Calculated properties

The initial uptake of MoCl5 after the inhibitor pyrrole (100 Pa; a layer with a one-molecule gap in each cell wherever it stays) on clean Mo(110) vs. amorphous SiO₂ with 4.1 OH/nm² (precursor pressure of 10 Pa) was studied in transition-state theory on optB88-vdW//r2SCAN+rVV10 (no better than guessing on published processes) (remark: r2SCAN+rVV10 missed its lab check on sticking probabilities; first steps on ideal surfaces, not a film's selectivity; one patch of a glass that a learned potential made; the slab has a lower form; this approach missed its lab check on selectivity; uptake on Mo(110) is rough; uptake on SiO2 is rough), where its lg of the substrate-to-substrate uptake rate ratio, Mo(110) divided by SiO₂, T = 250 °C equals 0.0, its lg of the substrate-to-substrate uptake rate ratio, Mo(110) divided by SiO₂, T = 400 °C equals 0.4 and its lg of the substrate-to-substrate uptake rate ratio, Mo(110) divided by SiO₂, T = 550 °C equals 0.9.